DFT results

At the HSE06 level, a substitutional chromium dopant in Ge (at the measured lattice, charge -1, spin 3/2, about C3v symmetry, nucleus: Ge with 4 Ge at 2.43 to 2.45 Å, 6.12 Å from the atom with the most spin, mean of 3 alike) (remark: may be spin-contaminated; sensitive to the k-mesh) shows an atomic spin population (Voronoi partitioning) of 0.004 electrons, a site-projected net spin of s character (PAW sphere) of 0.002 electrons and a p-projected spin magnetization within the atom's PAW sphere of 0.001 electrons.
According to r2SCAN on HSE06 geometries, aluminum substituting for silicon complexed with phosphorus substituting for silicon in hafnon (HfSiO<sub>4</sub>) (charge -1, spin 1/2, about C1 symmetry, nucleus: Si with 4 O at 1.62 to 1.63 Å, 5.5 Å from the atom with the most spin) (remark: this charge is never the stable one) has an atomic spin population (Voronoi partitioning) of 0.001 electrons.
At the r2SCAN on HSE06 geometries level, Pb on Hf's site in monoclinic HfO2 (P21/c) (charge +1, spin 1/2, about C1 symmetry, nucleus: Pb with 7 O at 2.10 to 2.35 Å, part of the defect, 2.35 Å from the atom with the most spin) shows an atomic spin population (Voronoi partitioning) of -0.004 electrons.
At the r2SCAN on HSE06 geometries level, nitrogen substituting for oxygen complexed with copper in an interstitial position in sapphire (Al<sub>2</sub>O<sub>3</sub>) (charge -1, spin 1/2, about C1 symmetry, nucleus: O with 4 Al at 1.85 to 2.08 Å, 2.08 Å from the atom with the most spin) (remark: this charge is never the stable one) shows an atomic spin population (Voronoi partitioning) of 0.104 electrons.
According to r2SCAN on HSE06 geometries, a substitutional aluminum dopant complexed with a native carbon interstitial in diamond (C) (charge -2, spin 1/2, about Cs symmetry, nucleus: C with 4 C at 1.44 to 1.58 Å, 2.22 Å from the atom with the most spin, mean of 2 alike) has an atomic spin population (Voronoi partitioning) of 0.041 electrons.
At the DD-PBE0 on HSE06 geometries level, mercury substituting for silicon in zinc-blende SiGe (an ordered alloy, charge 0, spin 1, about C3v symmetry, nucleus: Hg with 4 Ge at 2.49 to 2.59 Å, part of the defect, 2.59 Å from the atom with the most spin) (remark: the ground state is unsure) shows an atomic spin population (Voronoi partitioning) of 0.203 electrons.
According to r2SCAN on HSE06 geometries, platinum substituting for titanium in antiferrodistortive SrTiO<sub>3</sub> (charge +1, spin 1/2, about C1 symmetry, nucleus: Ti with 6 O at 1.84 to 2.07 Å, 3.98 Å from the atom with the most spin) (remark: some of the distortion may be the host's own) has an atomic spin population (Voronoi partitioning) of -0.004 electrons.
At the DD-PBE0 on HSE06 geometries level, germanium substituting for silicon complexed with hafnium substituting for silicon in α-quartz SiO<sub>2</sub> (P3<sub>2</sub>21) (charge -1, spin 1/2, about C1 symmetry, nucleus: Si with 4 O at 1.59 to 1.63 Å, 3.08 Å from the atom with the most spin) (remark: a lower, rearranged state exists) shows an atomic spin population (Voronoi partitioning) of 0.004 electrons.
At the r2SCAN on HSE06 geometries level, Be on Si's site next to Mg on Si's site in 4H-SiC (P63mc) (4H polytype, charge -1, spin 1/2, on the hexagonal site of Si and the hexagonal site of Si, about C1 symmetry, nucleus: C with 1 Be at 1.78 Å, 2 Si at 1.86 Å and 1 Mg at 2.19 Å, 3.6 Å from the atom with the most spin) (remark: may be spin-contaminated) shows an atomic spin population (Voronoi partitioning) of 0.201 electrons.
According to HSE06, gallium substituting for phosphorus in indium phosphide InP (charge +3, spin 1/2, about Cs symmetry, nucleus: In with 3 P at 2.51 to 2.56 Å and 1 Ga at 2.78 Å, 2.78 Å from the atom with the most spin, mean of 2 alike) (remark: this charge is never the stable one) has an atomic spin population (Voronoi partitioning) of 0.137 electrons, a site-projected net spin of s character (PAW sphere) of 0.015 electrons, a p-projected spin magnetization within the atom's PAW sphere of 0.111 electrons and an integrated d spin density inside the atomic PAW sphere of 0.015 electrons.
At the PBEsol on HSE06 geometries level, a gallium antisite on the arsenic site complexed with a gallium antisite on the arsenic site in gallium arsenide GaAs (charge -1, spin 1/2, about C1 symmetry, nucleus: Ga with 4 As at 2.44 to 2.46 Å, 6.13 Å from the atom with the most spin) (remark: sensitive to the k-mesh) shows an atomic spin population (Voronoi partitioning) of 0.029 electrons.
According to DD-PBE0 on HSE06 geometries, Ge on Ga's site next to Mn on Ga's site in wurtzite GaN (P63mc) (charge +1, spin 2, about C1 symmetry, nucleus: Mn with 4 N at 1.92 to 2.08 Å, part of the defect and with the most spin) has an atomic spin population (Voronoi partitioning) of 3.773 electrons.
According to HSE06, nitrogen substituting for oxygen complexed with sulfur substituting for oxygen in β-Ga<sub>2</sub>O<sub>3</sub> (charge 0, spin 1/2, on the O site with 3 Ga at a mean 1.91 Å and the O site with 3 Ga at a mean 1.87 Å, about C1 symmetry, nucleus: S with 3 Ga at 2.19 to 2.28 Å, part of the defect, 3.21 Å from the atom with the most spin) (remark: this charge is never the stable one) has an atomic spin population (Voronoi partitioning) of 0.023 electrons and a p-projected spin magnetization within the atom's PAW sphere of 0.017 electrons.
At the r2SCAN on HSE06 geometries level, Zn on Si's site next to interstitial Cr in diamond cubic Si (Fd-3m) (charge +1, spin 3/2, about C3v symmetry, nucleus: Si with 4 Si at 2.36 to 2.40 Å and 1 Cr at 2.87 Å, 2.87 Å from the atom with the most spin, mean of 3 alike) (remark: may be spin-contaminated) shows an atomic spin population (Voronoi partitioning) of 0.025 electrons.
According to PBEsol on HSE06 geometries, rhodium substituting for tin in rutile SnO<sub>2</sub> (charge +1, spin 1, about D2h symmetry, nucleus: Sn with 6 O at 2.05 to 2.13 Å, 3.73 Å from the atom with the most spin, mean of 4 alike) has an atomic spin population (Voronoi partitioning) of -0.001 electrons.
At the DD-PBE0 on HSE06 geometries level, Sc on Hf's site next to Si on Hf's site in HfZrO4 (Pc) (polar orthorhombic phase, Hf and Zr in alternate (001) planes, charge 0, spin 1/2, about C1 symmetry, nucleus: Hf with 7 O at 2.10 to 2.23 Å, 3.63 Å from the atom with the most spin) (remark: a lower, rearranged state exists) shows an atomic spin population (Voronoi partitioning) of -0.001 electrons.